First-principles data

Within DFT-r2SCAN, the Sc_Al–Be_Al complex in wurtzite AlN (charge -1, atom: N with 1 Be at 1.78 Å, 2 Al at 1.84 Å and 1 Sc at 2.01 Å, 1.8 Å from the defect) is found to have a net Bader charge on N in the ground state of -2.23 e and a Bader charge difference Δq of N (defective minus pristine crystal) of 0.17 e.
Irᵢ in wurtzite GaN (charge -1, atom: N with 3 Ga at 1.85 to 1.95 Å and 1 Ir at 2.10 Å, 2.1 Å from the defect) was studied in DFT-r2SCAN, where its net Bader charge on N in the ground state equals -1.49 e and its Bader charge difference Δq of N (defective minus pristine crystal) equals 0.12 e.
An N atom (bonded to 2 C and Ti, and to W of the surface; one of 3 alike) of intact adsorbed Ti(NMe2)4 on clean W(110) (adsorption density 0.88 nm⁻²) was studied in r2SCAN on r2SCAN+rVV10 geometries (remark: at best metastable, as a reacted form is lower), where its N Bader charge (ground state) equals -1.27 e, its N Bader charge (core-hole state, incl. hole charge) equals -1.22 e, its gain in QTAIM electron population of the adsorbate due to the core hole (exaggerates the charge transfer) equals 0.63 and its difference between the highest and lowest initial-state N 1s shifts of like atoms equals 0.19 eV.
Within r2SCAN on r2SCAN+rVV10 geometries, an N atom (bonded to C and Ta, and to Ru of the surface) of intact adsorbed Ta(NtBu)(NEt2)3 on clean Ru(0001) (adsorption density 0.63 nm⁻²) is found to have a N Bader charge (ground state) of -1.19 e, a N Bader charge (core-hole state, incl. hole charge) of -1.15 e and a gain in QTAIM electron population of the adsorbate due to the core hole (exaggerates the charge transfer) of 0.80.
An N atom (in C12H29N3Ta; bonded to C and Ta) of the adsorbed product of the step N-H* + Ta(NtBu)(NEt2)3 → N-Ta(NtBu)(NEt2)2* + HNEt2 on (0001) surface of β-Si₃N₄ with NH₂ and NH coverages of 6.0 and 6.0 nm⁻² (adsorption density 0.67 nm⁻²) was studied in r2SCAN on r2SCAN+rVV10 geometries (remark: the product may have lower forms), where its N Bader charge (ground state) equals -1.30 e, its N Bader charge (core-hole state, incl. hole charge) equals -1.16 e and its gain in QTAIM electron population of the adsorbate due to the core hole (exaggerates the charge transfer) equals 0.19.
An N atom (in C8H24N4Ta; bonded to 2 C and Ta; one of 2 alike) of the adsorbed product of the step O-H* + Ta(NMe2)5 → O-Ta(NMe2)4* + HNMe2 on ZrO₂(001) (monoclinic, hydroxylated, bridging OH at 7.5 nm⁻²) (adsorption density 0.93 nm⁻²) was studied in r2SCAN on r2SCAN+rVV10 geometries (remark: the product may have lower forms), where its N Bader charge (ground state) equals -1.24 e, its N Bader charge (core-hole state, incl. hole charge) equals -1.18 e, its gain in QTAIM electron population of the adsorbate due to the core hole (exaggerates the charge transfer) equals 0.23 and its difference between the highest and lowest initial-state N 1s shifts of like atoms equals 0.09 eV.